Simulation summary

zinc-blende Si0.5Ge0.5, C–H defect pair (C_Si–H_i), atomically ordered alloy, net magnetization 1 μB/cell (q = 0), 0 μB/cell (q = -1), metastable structure at q = -1
functional: r²SCAN
remark: the same atoms are lower as another defect
ΔQ (0/-1): 2.50 amu^½ Å
maximum atomic displacement between charge states 0 and -1: 0.23 angstrom

InGaZnO4 (P2/m), Sn on Ga's site next to a vacancy of Ga, with its cations ordered, net spin 1 μB at charge +1 and 2 μB at charge 0, in a metastable form at charge +1
functional: r²SCAN
remark: may be a broken-symmetry spin state; one charge is never the lowest (negative U); the spin is unsure; one charge would lose its carrier to a band
ΔQ (+1/0): 1.68 amu^½ Å
maximum atomic displacement between charge states +1 and 0: 0.09 angstrom

O_i near the SiO2/Si3N4 interface, located 5.8 Å inside the amorphous SiO2 layer from interface 1, coordinated by 1 O + 1 Si at charge 0 and by 2 Si at charge -2
functional: HSE06
remark: one site in one model; a metastable level; its depth differs with its charge; this method missed its lab check; includes rebonding
ΔQ (0/-1): 12.3 amu^½ Å

β-Si3N4, substitutional Tc on the Si site (TcSi), total spin moment of 2 μB in the -5 charge state and 1 μB in the -6 charge state
functional: r²SCAN
remark: an unsure charge correction
ΔQ (-5/-6): 1.36 amu^½ Å
maximum atomic displacement between charge states -5 and -6: 0.09 angstrom

an O vacancy near the interface of amorphous ZrO2 on amorphous Al2O3, 3.2 Å into the amorphous ZrO2 from interface 1, at a site bonded to 3 Zr
functional: HSE06
remark: one site in one model; the glass itself may hold the carrier; a lower structure may be missing; this method missed its lab check; includes rebonding
ΔQ (+2/0): 16.4 amu^½ Å

argutite (GeO2), substitutional Hg on the Ge site (HgGe), total spin moment of 1 μB in the +1 charge state and 2 μB in the 0 charge state
functional: r²SCAN
remark: one charge would lose its carrier to a band
ΔQ (+1/0): 1.01 amu^½ Å
maximum atomic displacement between charge states +1 and 0: 0.08 angstrom

H interstitial defect in the vicinity of the orthorhombic Hf0.5Zr0.5O2(100)/a-SiO2 interface, on the a-SiO2 side, 1.8 Å from interface 1, bonds: 1 O at charge +1, 1 Si at charge -1
functional: HSE06
remark: one site in one model; this method missed its lab check; includes rebonding
ΔQ (+1/-1): 7.7 amu^½ Å

an O vacancy near the interface of SiO2 on relaxed Si0.25Ge0.75(001), 2.9 Å into the amorphous SiO2 from interface 2, at a site bonded to 2 Si
functional: HSE06
remark: one site in one model; one charge is only metastable; this method missed its lab check; includes rebonding
ΔQ (+1/0): 12.0 amu^½ Å

interstitial H near the interface of nitrided SiO2 on 4H-SiC(11-20), 2.3 Å into the amorphous SiO2 from interface 1, bonded to 1 N at charge +1, bonded to 1 Si at charge -1
functional: HSE06
remark: one site in one model; one charge is only metastable; its depth differs with its charge; this method missed its lab check; includes rebonding
ΔQ (+1/0): 3.1 amu^½ Å

α-quartz SiO2 (P3_221), B–Ge defect pair (BSi–GeSi), total spin moment of 1 μB in the 0 charge state and 0 μB in the -1 charge state
functional: HISS
ΔQ (0/-1): 4.48 amu^½ Å
maximum atomic displacement between charge states 0 and -1: 0.60 angstrom

C (Fd-3m), Be–O defect pair (BeC–OC), total spin moment of 0 μB in the 0 charge state and 1 μB in the -1 charge state
functional: DD-r²SCAN
ΔQ (0/-1): 1.52 amu^½ Å
maximum atomic displacement between charge states 0 and -1: 0.28 angstrom

AlN, substitutional Mn on the Al site (MnAl), total spin moment of 3 μB in the +1 charge state and 4 μB in the 0 charge state
functional: HISS
ΔQ (+1/0): 1.01 amu^½ Å
maximum atomic displacement between charge states +1 and 0: 0.13 angstrom

Zn replacing Al near the interface of an amorphous Al2O3 layer on amorphous InGaZnO4, z = 0.0 Å into a-InGaZnO4 (z = 0 at interface 1), bonding neighbors: 5 O
functional: HSE06
remark: one site in one model; a metastable level; the glass itself may hold the carrier; involves a charge at which the stack's own anions bond to each other; this method missed its lab check; includes rebonding
ΔQ (+1/0): 13.8 amu^½ Å

GaN, Ca–Si defect pair (CaGa–SiGa), total spin moment of 1 μB in the +1 charge state and 0 μB in the 0 charge state
functional: HISS
ΔQ (+1/0): 2.00 amu^½ Å
maximum atomic displacement between charge states +1 and 0: 0.13 angstrom

cubic Y2O3 (Ia-3), F on O's site, net spin 1 μB at charge 0 and 0 μB at charge -1, in a metastable form at charge -1
functional: HSE06
ΔQ (0/-1): 2.15 amu^½ Å
maximum atomic displacement between charge states 0 and -1: 0.13 angstrom

Si, C–Cl defect pair (C_Si–Cl_i), net spin moment: 1 μB for charge 0, 0 μB for charge -1, metastable defect configuration for charge 0
functional: DD-r²SCAN
remark: it has rearranged away from the named sites
ΔQ (0/-1): 2.73 amu^½ Å
maximum atomic displacement between charge states 0 and -1: 0.40 angstrom

zinc-blende InP (F-43m), Bi on In's site, net spin 0 μB at charge +2 and 1 μB at charge +1
functional: r²SCAN
ΔQ (+2/+1): 1.50 amu^½ Å
maximum atomic displacement between charge states +2 and +1: 0.07 angstrom

monoclinic HfO2, interstitial W (W_i), total spin moment of 0 μB in the 0 charge state and 1 μB in the -1 charge state
functional: DD-r²SCAN
remark: the spin is unsure
ΔQ (0/-1): 6.03 amu^½ Å
maximum atomic displacement between charge states 0 and -1: 0.47 angstrom

hexagonal La2O3, substitutional Ni on the La site (NiLa), total spin moment of 1 μB in the -2 charge state and 0 μB in the -3 charge state
functional: HISS
remark: it has rearranged away from the named sites; a lower electronic state was found
ΔQ (-2/-3): 5.35 amu^½ Å
maximum atomic displacement between charge states -2 and -3: 0.53 angstrom

GaAs, N–H defect pair (N_As–H_i), net spin moment: 1 μB for charge 0, 0 μB for charge -1, metastable defect configuration for charge 0
functional: r²SCAN
ΔQ (0/-1): 11.49 amu^½ Å
maximum atomic displacement between charge states 0 and -1: 1.17 angstrom

H interstitial near the interfaces of Hf0.5Zr0.5O2 on SiO2 on Si(001), 0.7 Å into the amorphous SiO2 from interface 2, the first interface of SiO2 with Hf0.5Zr0.5O2, bonded to 1 O at charge +1, bonded to 1 Hf + 1 Zr at charge -1
functional: HSE06
remark: one site in one model; one charge is only metastable; the H stays a proton, with its electrons on the stack's own atoms; its depth differs with its charge; this method missed its lab check; includes rebonding
ΔQ (0/-1): 9.8 amu^½ Å

α-Al2O3 (R-3c), Co on Al's site, net spin 1 μB at charge +1 and 0 μB at charge 0
functional: HSE06
ΔQ (+1/0): 0.79 amu^½ Å
maximum atomic displacement between charge states +1 and 0: 0.06 angstrom

HfZrO4 (Pc), Sc on Hf's site next to a vacancy of O, on the O site with 2 Hf + 2 Zr neighbours at a mean 2.19 Å, net spin 1 μB at charge 0 and 0 μB at charge -1, in a metastable form at charge 0
functional: r²SCAN
ΔQ (0/-1): 2.31 amu^½ Å
maximum atomic displacement between charge states 0 and -1: 0.11 angstrom

monoclinic ZrO2 (P2_1/c), substitutional Ba on the Zr site (BaZr), total spin moment of 1 μB in the -1 charge state and 0 μB in the -2 charge state
functional: HSE06
remark: one charge is never the lowest (negative U)
ΔQ (-1/-2): 4.02 amu^½ Å
maximum atomic displacement between charge states -1 and -2: 0.34 angstrom